Calculated properties

ωB97M-V/C-PCM//B3LYP-D4 gives the wet-etch step in which aqueous HF2⁻ breaks the Zr-O bond of the ZrO2 cluster model Zr(OH)3-OZr(OH)3 (1 extra explicit water, etchant concentration 1 mol dm⁻³, route on which the metal binds the new group first) (remark: this method missed its lab check; includes the metal's uptake of water; the metal may hold too few waters; with so few waters the separated reactants lie too high, so the etchant seems too reactive; forms with a further bridge, which can be much lower, were left out) an IM3 free energy (ΔG) measured from the separate reactants at 25 °C with a new group other than water attached to the metal before bond cleavage of -169.9 kJ mol⁻¹ and a Gibbs free energy change from the separated reactants to the product complex at 25 °C of -106.2 kJ mol⁻¹.
HSE gives Ti on Hf's site next to a vacancy of Hf in HfSiO4 (I41/amd) (charge -1, spin 1/2, about C1 symmetry, nucleus: Si with 4 O at 1.61 to 1.69 Å, 1.69 Å from the atom with the most spin) (remark: this charge is never the stable one; the isotropic part lacks core polarization) a ²⁹Si isotropic hf coupling (A_xx + A_yy + A_zz)/3 of 32.8 MHz and a ²⁹Si anisotropic hyperfine parameter b (with A∥ = a + 2b) of -1.06 MHz.
LAK with a full core hole on r²SCAN geometries gives an O atom (of a hydroxyl; neighbours Zn at 2.00 Å (which has 4 O), Zn at 2.11 Å (4 O), Zn at 2.14 Å (4 O); H at 0.972 Å; 0.97 Å from the defect) at interstitial H (charge +1; as a hydroxyl; nearest metals Zn at 2.4 Å, Zn at 2.5 Å, Zn at 2.5 Å, Zn at 2.6 Å and Zn at 2.6 Å) in a-GaZnO (Ga:Zn = 1:5) (1 eV broadening, energies calibrated against the measured ZnO peak) (remark: not checked against measurements; a learned potential made the glass) an oxygen K-edge photoabsorption cross section at peak 1 of 4 of 1.07 Mb, an O K-edge absorption cross section at the 2nd of 4 peaks of 1.00 Mb, an O K-edge XANES intensity at the top of peak 3 of 4 (as a cross section) of 1.24 Mb and an O K-edge NEXAFS peak height (absolute cross section, 4th of 4 peaks) of 0.38 Mb.
harmonic transition-state theory on optB88-vdW//rev-vdW-DF2 predicts that the reaction Ru(EtCp)(dmpd)* → Ru(dmpd)* + (EtCp)* on Ru(0001) precovered with 7.5 CO per nm² (1.59 nm² cell, dmpd: 2,4-dimethylpentadienyl) (remark: the same calculation in rev-vdW-DF2 missed its lab check on clean surfaces' barriers; a lower path may have been missed; the saddle is mainly another motion than the bond's breaking; may be too fast, as any rise to the separated fragments isn't counted) has a log10(k_f/s⁻¹) at 200 °C of 3.9, a log10(k_f/s⁻¹) at 300 °C of 5.5 and a log10(k_f/s⁻¹) at 400 °C of 6.6.
r²SCAN predicts that a carbon–oxygen defect pair (C_P–O_P) in indium phosphide (charge 0, Cs symmetry, local vibrational mode: the 6th highest of 6, in a phonon gap) (remark: its lab check passed, but had no case like this; the structure may be metastable in r2SCAN) has a mode frequency (harmonic) of 226 cm^-1 and a harmonic vibrational frequency with ¹⁸O substituted for ¹⁶O at the defect O atom of 216 cm^-1.
r²SCAN predicts that Pd substituting for Cu at the Σ5 (310)[001] symmetric tilt grain boundary in θ-CuAl2 (one solute atom per 0.91 nm²) (remark: not checked against measurements) has a segregation energy at the most stable site, relative to a substitutional site in bulk CuAl2 (negative = favorable segregation) of -0.06 eV.
r²SCAN predicts that substitutional Au on the Ga site at the Ga core of a Lomer dislocation in gallium arsenide (F-43m, cubic) (Burgers vector 1/2⟨110⟩, line along ⟨110⟩, glide plane (001), core structure: 5/7 ring, one defect per 16.0 Å of line) (remark: not checked against measurements; includes the potential of a charged line, which depends on the cell; the crystal between the cell's cores is strongly sheared) has a charge transition level ε(+1/0) at the dislocation core, relative to the bulk VBM of 0.32 eV.
r²SCAN+rVV10//rev-vdW-DF2 gives the surface reaction HCOOH(ads) → COOH(ads) + H(ads) on Mo(110) precovered with 2.3 ethylcyclopentadienyl groups per nm² (slab area 1.75 × 10⁻¹⁴ cm² per cell) (remark: the same calculation in rev-vdW-DF2 missed its lab check on clean surfaces' barriers; the barrier may be far too high, as the path may not begin at the reactant's lowest pose; the clean surface's cell may differ in width) a difference in gas-referenced transition-state energy between the covered and clean surfaces (covered − clean) of 0.16 eV.
harmonic transition-state theory on rev-vdW-DF2 predicts that the reaction Al(C2H5)3* + RuF5* → Al(C2H5)3F* + RuF4* on Al/Ru-terminated RuAl(110) (remark: this method missed its lab check on barriers; further bonds break past the saddle) has a log10 of the forward rate constant in site⁻¹ s⁻¹ at 200 °C and unit coverages of 7.1, a log10 of the forward rate constant in site⁻¹ s⁻¹ at 300 °C and unit coverages of 7.9 and a log10 of the forward rate constant in site⁻¹ s⁻¹ at 400 °C and unit coverages of 8.5.
optB86b-vdW on r²SCAN geometries predicts that a tantalum dopant on a molybdenum site in molybdenum phosphide (P-6m2, hexagonal) (chemical potentials bounded by the elemental phases or spontaneous vacancy formation, competing compounds not considered) (remark: not checked against measurements) has a solution energy of Ta under Mo-rich conditions, relative to bulk Ta of -0.33 eV and a solution energy of Ta under P-rich conditions, relative to bulk Ta of -1.70 eV.
r²SCAN+rVV10 with HSE06 band edges predicts that Sn on Zn's site in MgZnSe2 (P-4m2) (an ordered alloy, with the pure elements as reservoirs) (remark: not checked against measurements) has a formation energy (E_F = E_g/2) of 1.81 eV and a thermodynamically stable charge state at E_F = E_VBM + E_g/2 of 1 e.
optB88-vdW//rev-vdW-DF2 predicts that the reaction NiCp2* → Ni(Cp)* + (Cp)* on Ni/Si-terminated NiSi(111) precovered with 5.2 Cl per nm² (1.54 nm² cell) (remark: the same calculation in rev-vdW-DF2 missed its lab check on clean surfaces' barriers; the layer rearranges into a higher form than its reference, and a lower one may exist; the search may have missed a lower arrangement of the layer; any barrier to entering the layer is left out; DFT didn't follow the whole path) has an apparent activation energy relative to the gas-phase reactant of 0.17 eV.
TASK predicts that a Si vacancy defect near the (001) Si/HfSiO4 interface (4-fold Si-coordinated site in Si, 1.8 Å away from interface 1, where the upper Si(001) face meets HfSiO4) (remark: one site in one model; a nearby site is lower; a lower state of another sort isn't counted; the defect moves or rebonds away from this site; includes a wider rearrangement of the stack; its rebonding leaves an atom further out short of a bond; not converged with the cell's size; the same calculation in HSE06 missed its lab check) has a Hubbard U of the defect level, U_eff, with q = 0 as the middle charge state of -0.50 eV and a Hubbard U of the defect level, U_eff, with q = -1 as the middle charge state of 0.71 eV.
HSE06 on r²SCAN geometries predicts that an O atom (bonded to 4 Zn; 2.98 Å from the defect) at an O vacancy holding one H (charge +1; as H on metal; the missing O was bonded to 2 In and 2 Zn; nearest metals Zn at 1.9 Å, Zn at 2.2 Å, In at 2.4 Å, In at 2.4 Å and Zn at 3.1 Å) in amorphous In-Zn oxide (In:Zn = 1:3) (remark: such values missed their lab check; a learned potential made the glass) has a C_Q(¹⁷O) of 1.87 MHz.
PBEsol ΔSCF on HSE06 geometries gives an O atom (bonded to 1 O at 1.45 Å and 2 Zn at 1.99 to 2.04 Å; bonded to the added O; 2.5 Å into the amorphous InGaZnO4 from the interface) at interstitial O (charge 0; 1.7 Å into the amorphous InGaZnO4 from the interface) in a stack of amorphous SiO2 on amorphous InGaZnO4 (remark: atoms' shifts narrowly missed their lab check; one small model of the interface; a final state kept from drawing electrons into an empty level) an E_B(O 1s, with defect) − E_B(O 1s, same atom without defect) of 1.19 eV, an O 1s binding-energy shift excluding final-state screening, vs. the same atom with no defect of 0.66 eV and a final-state component of the O 1s CLS vs. the same atom in the defect-free cell of 0.53 eV.
GGA-PBEsol gives Sn at the Σ3 (112)[1-10] symmetric tilt grain boundary in bcc W (one solute atom per 0.74 nm²) (remark: only its sign in r2SCAN was checked against measurements) an effect of solute on work of separation, per solute atom, Rice-Wang (positive = cohesion-enhancing, negative = embrittling), ground-state solute site on either fracture surface of -3.01 eV.
HSE06+D3(BJ)//r²SCAN+rVV10 predicts that Mg 4-atom cluster on dimerized Si(100)-(2×1) carrying a single H on every dimer atom (not reacted with the substrate) (remark: the same calculation in r2SCAN+rVV10 missed its lab check; rests on an intact structure that is metastable against reacting with the surface; the program warned about an electronic state) has an E(heaped or upright) − E(flat-lying) of 0.31 eV.
transition-state theory on HSE06-D3(BJ)//r²SCAN+rVV10 gives the ligand transfer O* + POCl3 → O-POCl2* + Cl*, which hands Cl to a top Zn atom (originally bonded to 3 O) on wurtzite-type ZnO(10-10), clean surface (periodic surface cell, 1.34 nm² in area) (remark: not checked against measurements) a log10 k (k in s⁻¹) at 150 °C, starting from the adsorbed state of 9.6, a log10 k (k in s⁻¹) at 250 °C, starting from the adsorbed state of 10.1 and a log10 k (k in s⁻¹) at 350 °C, starting from the adsorbed state of 10.4.
LAK with a full core hole on r²SCAN geometries predicts that an O atom (neighbours Ga at 1.89 Å (which has 4 O), Zn at 2.00 Å (4 O), Ga at 2.03 Å (5 O), In at 2.24 Å (6 O)) in amorphous indium gallium zinc oxide with an atomic ratio of In:Ga:Zn = 2:2:1 (defect-free, melt-quenched sample 7, broadened by 1 eV, energy scale aligned to the experimental peak of ZnO) (remark: such values missed their lab check; a learned potential made the glass) has a photon energy at which the O K-edge absorption cross section first reaches 0.25 Mb of 532.71 eV, an O K-edge XAS centroid (528–548 eV) of 538.53 eV, a X-ray absorption peak energy E_p (O K edge, 1st of 3 peaks) of 535.5 eV, a photon energy of O K-edge absorption peak 2 of 3 of 538.5 eV and an energy of the 3rd of 3 peaks in the O K-edge XAS spectrum of 541.8 eV.
harmonic transition-state theory on optB88-vdW//rev-vdW-DF2 predicts that AlCl3(ads) → AlCl2(ads) + Cl(ads) over Cl-precovered (6.6 per nm²) Al/Co-terminated CoAl(110) (slab area 0.91 × 10⁻¹⁴ cm² per cell) (remark: the same calculation in rev-vdW-DF2 missed its lab check on clean surfaces' barriers; the layer rearranges into a higher form than its reference, and a lower one may exist; an adsorbed state may be short-lived; the saddle has no imaginary mode on a rigid slab; may be too fast, as any rise to the separated fragments isn't counted) has a log10(k_f/s⁻¹) at 200 °C of 5.1, a log10(k_f/s⁻¹) at 300 °C of 6.4 and a log10(k_f/s⁻¹) at 400 °C of 7.3.
optB86b-vdW on r²SCAN geometries gives a platinum dopant on an aluminum site in niobium trialuminide (I4/mmm, tetragonal) (energetically preferred site among the inequivalent ones) (remark: not checked against measurements) a solution energy of Pt relative to bulk Pt and bulk Al of -0.65 eV.
HSE gives an O vacancy near the interface of HfO2 on Ga-terminated GaAs(001) (0.4 Å into the amorphous HfO2 from interface 2, the lower cation-terminated (001) face of GaAs against HfO2, at a site bonded to 2 Ga + 1 Hf) (remark: one site in one model) a total spin moment in charge state +1 of 1 Bohr magnetons, a shortest distance between neighboring atoms across the vacancy, Ga-Hf, charge state +1 of 3.28 angstrom and a highest Hirshfeld atomic spin density, on Ga, q = +1 of 0.28 Bohr magnetons.
r²SCAN+rVV10 predicts that wurtzite AlN with Li on 12.5% of the cation sites and P on 12.5% of the cation sites (stress-free, one quasi-random Al36Li6P6N48 cell, lowest unconstrained path found for polarization reversal in 48 formula units) (remark: not checked against measurements) has a switching barrier E_b of 45.7 meV per formula unit.
GGA-PBEsol gives nickel at an interstitial site in 4H-silicon carbide (4H polytype, Q = +1 e, spin-polarized with 1 unpaired electron(s)) (remark: rough, as its electronic state depends on the k-points) a distance between Ni and its nearest C neighbour of 1.92 angstrom, a distance between Ni and its 2nd closest neighboring C atom of 1.95 angstrom, a Ni–C distance (3rd nearest C atom) of 1.97 angstrom, a distance between Ni and its 4th closest C neighbour of 2.02 angstrom, a distance between Ni and its nearest Si neighbour of 2.23 angstrom and a distance between Ni and its 2nd closest neighboring Si atom of 2.26 angstrom.